Simulation summary

The H–vacancy complex (H_i–Vac_Hf) in baddeleyite-type hafnium oxide (charge -3, atom: O with 3 Hf at 2.03 to 2.15 Å, 2.4 Å from the defect) was studied in r2SCAN meta-GGA, where its QTAIM atomic charge of O in the ground state equals -1.30 e and its defect-induced change in the Bader charge on oxygen equals 0.05 e.
Within r2SCAN on r2SCAN+rVV10 geometries, a surface O atom (bonded to 2 Zr; level with the surface's top heavy atom; one of 3 alike) of pristine monoclinic ZrO2(-111) is found to have an atoms-in-molecules (AIM) charge on O in the ground state of -1.20 e and a QTAIM charge of O in the presence of the core hole, including the hole's charge of -0.74 e.
Interstitial H next to interstitial O in hexagonal La2O3 (P-3m1) (charge +1, on the O site with 6 La at 2.73 Å, atom: O with 1 O at 1.47 Å and 4 La at 2.46 to 3.13 Å, bonded to the defect's own O) was studied in r2SCAN meta-GGA, where its QTAIM atomic charge of O in the ground state equals -0.77 e and its defect-induced change in the Bader charge on oxygen equals 0.67 e.
Within r2SCAN on r2SCAN+rVV10 geometries, an O atom (in a molecule with no bond to the surface; bonded to C and Si; one of 3 alike) of intact adsorbed (3-aminopropyl)triethoxysilane on amorphous SiO2 with a surface Si-CH3 density of 4.1 nm⁻² (0.69 nm⁻² coverage) (remark: one small patch, and a learned potential made the glass) is found to have an atoms-in-molecules (AIM) charge on O in the ground state of -1.40 e, a QTAIM charge of O in the presence of the core hole, including the hole's charge of -0.79 e, an adsorbate's uptake of Bader electrons in response to core ionisation (overstates the charge transfer) of 0.05 and a spread of initial-state O 1s binding-energy shifts over like sites (maximum minus minimum) of 0.07 eV.
A surface O atom (bonded to 2 Ta, and to Hf of the adsorbate; 1.9 Å below the adsorbate-free surface's top heavy atom) beside the adsorbed product of the step O-HfCl3* + H2O → O-HfCl2(OH)* + HCl (earlier: HfCl4 binds at O-H and loses Cl as HCl) on amorphous Ta2O5 surface with OH at an areal density of 4.7 nm⁻² (0.79 nm⁻² coverage) was studied in r2SCAN on r2SCAN+rVV10 geometries (remark: one small patch, and a learned potential made the glass; the surface is metastable, as it has a lower form; the product may have lower forms), where its atoms-in-molecules (AIM) charge on O in the ground state equals -1.26 e and its QTAIM charge of O in the presence of the core hole, including the hole's charge equals -0.78 e.
Within r2SCAN on r2SCAN+rVV10 geometries, an O atom (in CO; bonded to C) of reacted Mo(CO)6 (split into C5MoO5 (on Ir and O) and CO (on Ir)) on p(2×2)-O/Ir(111) (0.25 ML, fcc hollow) (0.98 nm⁻² coverage) (remark: other products may be lower) is found to have an atoms-in-molecules (AIM) charge on O in the ground state of -1.09 e, a QTAIM charge of O in the presence of the core hole, including the hole's charge of -0.72 e and an adsorbate's uptake of Bader electrons in response to core ionisation (overstates the charge transfer) of 0.93.
P at the O position (P_O) in alpha-alumina (charge -1, atom: O with 4 Al at 1.79 to 2.16 Å, 2.8 Å from the defect) was studied in r2SCAN meta-GGA, where its QTAIM atomic charge of O in the ground state equals -1.67 e and its defect-induced change in the Bader charge on oxygen equals 0.00 e.
Within r2SCAN on r2SCAN+rVV10 geometries, an O atom (bonded to C; 6.2 Å above the adsorbate-free surface's top heavy atom) of intact adsorbed Mo(CO)6 on clean (100)-oriented TiN surface (0.86 nm⁻² coverage) (remark: a charge-transfer final state, so the main line may lie higher) is found to have a QTAIM charge of O in the presence of the core hole, including the hole's charge of -0.74 e and an adsorbate's uptake of Bader electrons in response to core ionisation (overstates the charge transfer) of 0.95.
Within r2SCAN on r2SCAN+rVV10 geometries, a surface O atom (bonded to Zn and Ga, and to Si of the adsorbate; 0.5 Å below the adsorbate-free surface's top heavy atom) beside intact adsorbed Si(OEt)4 on amorphous InGaZnO4 surface with OH at an areal density of 6.9 nm⁻² (0.86 nm⁻² coverage) (remark: one small patch, and a learned potential made the glass; the surface is metastable, as it has a lower form; partly dissociated, with a bond stretched by over 18%; a bond of the surface opens) is found to have an atoms-in-molecules (AIM) charge on O in the ground state of -1.45 e and a QTAIM charge of O in the presence of the core hole, including the hole's charge of -0.87 e.
An O atom (in C2H3O; bonded to C, and to Ru of the surface) of reacted MeCHO (split into C2H3O (on Ru) and H (on Ru)) on bare Ru(0001) slab (0.99 nm⁻² coverage) was studied in r2SCAN on r2SCAN+rVV10 geometries (remark: other products may be lower), where its atoms-in-molecules (AIM) charge on O in the ground state equals -1.11 e, its QTAIM charge of O in the presence of the core hole, including the hole's charge equals -0.75 e and its adsorbate's uptake of Bader electrons in response to core ionisation (overstates the charge transfer) equals 0.81.
Within r2SCAN meta-GGA, the vacancy–F complex (Vac_O–F_O) in cassiterite (tin dioxide) (charge +1, atom: O with 3 Sn at 2.04 to 2.09 Å, 2.8 Å from the defect) is found to have a QTAIM atomic charge of O in the ground state of -1.27 e and a defect-induced change in the Bader charge on oxygen of 0.02 e.
An O atom (bonded to 4 Hf at 2.18 to 2.33 Å; 2.2 Å from the defect's centre; 4.6 Å into the amorphous HfO2 from the electrode's outer plane) at an O vacancy (3.3 Å into the amorphous HfO2 from the electrode's outer plane) in a stack of amorphous HfO2 between Ru(0001) electrodes was studied in r2SCAN meta-GGA (remark: one small model of the interface; the stack has a lower, rebuilt form), where its oxygen net charge from Bader partitioning of the ground-state density equals -1.43 e and its occupancy gain of the atom carrying the core hole (states within about ±1 eV of EF) equals 0.00.